First-principles data

Task: estimate the r²SCAN result for ZrTiCo2Ir2Zn2 (space group P-4m2).
Answer: Vzz at the Co nucleus 0.68 ×10²¹ V/m² and Co-site field-gradient asymmetry parameter 0.06

Q: What does r²SCAN give for Ca2MgPt3 (space group R-3m)?
A: The Vzz at the Pt nucleus is 31.9 ×10²¹ V/m² and the Pt-site field-gradient asymmetry parameter is 0.93.

Task: estimate the r²SCAN+rVV10 result for CsEuHgTe3 (space group Cmcm).
Answer: Vzz at the Eu nucleus -2.08 ×10²¹ V/m² and Eu-site field-gradient asymmetry parameter 0.86

Q: What does r²SCAN give for Ag2AuV3S6 (space group P-62m)?
A: The Vzz at the Au nucleus is -40.7 ×10²¹ V/m², the Au-site field-gradient asymmetry parameter is 0.02, the magnitude of CQ(Au) is 538 MHz and the highest NQR transition frequency for Au is 269 MHz.

Task: estimate the r²SCAN result for BaAu2Si2 (space group Fddd).
Answer: Vzz at the Au nucleus 37.3 ×10²¹ V/m² and Au-site field-gradient asymmetry parameter 0.49

Q: What does r²SCAN give for RhAu2In2Bi2 (space group C2/m)?
A: The Vzz at the Au nucleus is -22.2 ×10²¹ V/m², the Au-site field-gradient asymmetry parameter is 0.43, the magnitude of CQ(Au) is 293 MHz and the highest NQR transition frequency for Au is 151 MHz.

Q: What does r²SCAN give for PdAu6Zn8 (space group R-3)?
A: The Vzz at the Au nucleus is 10.7 ×10²¹ V/m² and the Au-site field-gradient asymmetry parameter is 0.86.

Q: What does r²SCAN give for Pt2RhIn (space group I-4m2)?
A: The Vzz at the Rh nucleus is 0.64 ×10²¹ V/m².